First-principles data

With ωB97M-V/SMD//B3LYP-D4, we obtain for the formation of SiH₃(NH₂) and SiF₂(NH₂)(OOH) from SiF₂(NH₂)(NHSiH₃) and H₂O₂ in aqueous solution (non-ionized species at 1 mol·L⁻¹ in pure water, solvent not modeled explicitly) (remark: checked against only a few measurements) a reaction free energy at 25 °C of -2.5 kJ mol⁻¹ and a ΔE_elec of reaction of 1.9 kJ mol⁻¹.
Calculations on the aqueous reaction CH3C(O)OOH + SiH2(OH)(GeH3) → CH3COOH + SiH(OH)2(GeH3) (undissociated molecules at 1 mol/L in pure water, no explicit solvent) with DLPNO-CCSD(T)/CBS//B3LYP-D4 plus ωB97M-V/SMD solvation (remark: checked against only a few measurements) yield a reaction free energy at 25 °C of -449.9 kJ mol⁻¹.
Calculations on the aqueous substitution reaction between H₃PO₄ and Sn(OH)(CH₃)₂(OSn(OH)₂(CH₃)) yielding Sn(OH)(CH₃)₂(OP(O)(OH)₂) and Sn(OH)₃(CH₃) (non-ionized species at 1 mol·L⁻¹ in pure water, solvent not modeled explicitly) with r²SCAN-D4/SMD//B3LYP-D4 (remark: checked against only a few measurements) yield a reaction free energy at 25 °C of -44.3 kJ mol⁻¹.
Calculations on the aqueous reaction Br2 + Zn(OH)(TeH)(H2O)2 → TeHBr + ZnBr(OH)(H2O)2 (undissociated molecules at 1 mol/L in pure water, no explicit solvent) with DLPNO-CCSD(T)/CBS//B3LYP-D4 plus ωB97M-V/SMD solvation (remark: checked against only a few measurements) yield a reaction free energy at 25 °C of -166.0 kJ mol⁻¹.
Calculations on the aqueous reaction HF + C6H8O3Si (SMILES O[Si](O)(O)c1ccccc1) → SiF(OH)3 + C6H6 (SMILES c1ccccc1) (non-ionized species at 1 mol·L⁻¹ in pure water, solvent not modeled explicitly) with DLPNO-CCSD(T)/CBS//B3LYP-D4 plus ωB97M-V/SMD solvation (remark: checked against only a few measurements; the continuum hydrates HF too weakly) yield a reaction free energy at 25 °C of -144.8 kJ mol⁻¹.
Calculations on the aqueous reaction SiF3(CH=CH2) + HF → CH2(=CH2) + SiF4 (undissociated molecules at 1 mol/L in pure water, no explicit solvent) with ωB97M-V/SMD//B3LYP-D4 (remark: checked against only a few measurements; the continuum hydrates HF too weakly) yield a reaction free energy at 25 °C of -103.2 kJ mol⁻¹ and a ΔE_elec of reaction of -100.1 kJ mol⁻¹.
With ωB97M-V/C-PCM//B3LYP-D4, we obtain for the formation of SiH₂(OH)(ONH₂) and SiH₄ from NH₂OH and SiH₂(OH)(SiH₃) in aqueous solution (non-ionized species at 1 mol·L⁻¹ in pure water, solvent not modeled explicitly) (remark: checked against only a few measurements) a reaction free energy at 25 °C of -109.2 kJ mol⁻¹.
Calculations on the aqueous reaction H2O + Ti(OH)3(OSiF3) → SiF3(OH) + Ti(OH)4 (undissociated molecules at 1 mol/L in pure water, no explicit solvent) with ωB97M-V/SMD//B3LYP-D4 (remark: checked against only a few measurements) yield a reaction free energy at 25 °C of 16.9 kJ mol⁻¹ and a ΔE_elec of reaction of 37.0 kJ mol⁻¹.